Simulation summary

[HSE06+SOC] Ag2 Cd1 S3 Se1 Si1 (Cm), electron transport: Seebeck coefficient at 300 K (doping 1e+18 per cm³) = -293 μV/K, Seebeck coefficient at 300 K (doping 1e+19 per cm³) = -121 μV/K, Seebeck coefficient at 300 K (doping 1e+20 per cm³) = -32 μV/K
[r2SCAN+SOC] CuPt-ordered InGaAs2 (R3m), p-type transport (remark: The undoped crystal's own electrons and holes change the coefficient by 10 μV/K or more up to 10¹⁸ per cm³ at 300 K, up to 10¹⁹ at 600 K and up to 10¹⁹ at 900 K, and the second set's often at heavier doping and lower temperature too. Those values, of which some even have their sign reversed, hang on the gap, and on giving electrons and holes the same relaxation time. r2SCAN usually makes a gap too narrow. HSE06 gives these bands a gap of 0.38 eV): Seebeck coefficient at 300 K (doping 1e+18 per cm³) = 253 μV/K, Seebeck coefficient at 300 K (doping 1e+19 per cm³) = 193 μV/K, Seebeck coefficient at 300 K (doping 1e+20 per cm³) = 98 μV/K, Seebeck coefficient at 300 K (doping 1e+21 per cm³) = 38 μV/K
[HSE06+SOC] pre-perovskite PbTiO3 (I4/m), electrons: Seebeck coefficient at 300 K (doping 1e+18 per cm³) = -539 μV/K, Seebeck coefficient at 300 K (doping 1e+19 per cm³) = -342 μV/K, Seebeck coefficient at 300 K (doping 1e+20 per cm³) = -155 μV/K, Seebeck coefficient at 300 K (doping 1e+21 per cm³) = -30 μV/K
[r2SCAN+SOC] K2(OH)Br (P21/m), holes (remark: The holes are so heavy that they may hop rather than move in bands, which the calculation assumes): Seebeck coefficient at 300 K (doping 1e+18 per cm³) = 778 μV/K, Seebeck coefficient at 300 K (doping 1e+19 per cm³) = 579 μV/K, Seebeck coefficient at 300 K (doping 1e+20 per cm³) = 383 μV/K, Seebeck coefficient at 300 K (doping 1e+21 per cm³) = 198 μV/K
[r2SCAN+SOC] Ag2 Mg1 S4 Sn1 (P-42m), p-type transport (remark: The undoped crystal's own electrons and holes change the coefficient by 10 μV/K or more up to 10¹⁹ per cm³ at 900 K, and the second set's often at heavier doping and lower temperature too. Those values hang on the gap, and on giving electrons and holes the same relaxation time. r2SCAN usually makes a gap too narrow. HSE06 gives these bands a gap of 1.58 eV): Seebeck coefficient at 300 K (doping 1e+18 per cm³) = 594 μV/K, Seebeck coefficient at 300 K (doping 1e+19 per cm³) = 399 μV/K, Seebeck coefficient at 300 K (doping 1e+20 per cm³) = 218 μV/K, Seebeck coefficient at 300 K (doping 1e+21 per cm³) = 96 μV/K
[r2SCAN+SOC] Al1 Ga1 Te4 Zn1 (I-4), electron transport: Seebeck coefficient at 300 K (doping 1e+18 per cm³) = -378 μV/K, Seebeck coefficient at 300 K (doping 1e+19 per cm³) = -190 μV/K, Seebeck coefficient at 300 K (doping 1e+20 per cm³) = -61 μV/K, Seebeck coefficient at 300 K (doping 1e+21 per cm³) = -31 μV/K
[HSE06] alpha-samarium metaborate, electron transport: Seebeck coefficient at 300 K (doping 1e+18 per cm³) = -712 μV/K, Seebeck coefficient at 300 K (doping 1e+19 per cm³) = -513 μV/K, Seebeck coefficient at 300 K (doping 1e+20 per cm³) = -315 μV/K, Seebeck coefficient at 300 K (doping 1e+21 per cm³) = -122 μV/K
[HSE06+SOC] Hf2 O5 S2 Y2 (I4/mmm), p-type transport: Seebeck coefficient at 300 K (doping 1e+18 per cm³) = 506 μV/K, Seebeck coefficient at 300 K (doping 1e+19 per cm³) = 310 μV/K, Seebeck coefficient at 300 K (doping 1e+20 per cm³) = 137 μV/K, Seebeck coefficient at 300 K (doping 1e+21 per cm³) = 26 μV/K
[HSE06] Na1 Se2 Sm1 (R-3m), p-type transport: Seebeck coefficient at 300 K (doping 1e+18 per cm³) = 600 μV/K, Seebeck coefficient at 300 K (doping 1e+19 per cm³) = 404 μV/K, Seebeck coefficient at 300 K (doping 1e+20 per cm³) = 221 μV/K, Seebeck coefficient at 300 K (doping 1e+21 per cm³) = 71 μV/K
[r2SCAN+SOC] Sr2Ta2O7 (Cmcm), electrons: Seebeck coefficient at 300 K (doping 1e+18 per cm³) = -501 μV/K, Seebeck coefficient at 300 K (doping 1e+19 per cm³) = -306 μV/K, Seebeck coefficient at 300 K (doping 1e+20 per cm³) = -129 μV/K, Seebeck coefficient at 300 K (doping 1e+21 per cm³) = -37 μV/K
[HSE06+SOC] silica (Cmc21), electron transport: Seebeck coefficient at 300 K (doping 1e+18 per cm³) = -424 μV/K, Seebeck coefficient at 300 K (doping 1e+19 per cm³) = -232 μV/K, Seebeck coefficient at 300 K (doping 1e+20 per cm³) = -81 μV/K
[r2SCAN+SOC] Ag1 Lu1 Si1 (P-62m), p-type transport (remark: The undoped crystal's own electrons and holes change the coefficient by 10 μV/K or more up to 10²¹ per cm³ at 300 K, up to 10²¹ at 600 K and up to 10²¹ at 900 K, and the second set's often at heavier doping and lower temperature too. Those values, of which some even have their sign reversed, hang on the overlap, and on giving electrons and holes the same relaxation time. r2SCAN can close a real gap. HSE06 gives these bands no gap): Seebeck coefficient at 300 K (doping 1e+18 per cm³) = -12 μV/K, Seebeck coefficient at 300 K (doping 1e+19 per cm³) = -12 μV/K, Seebeck coefficient at 300 K (doping 1e+20 per cm³) = -11 μV/K, Seebeck coefficient at 300 K (doping 1e+21 per cm³) = 23 μV/K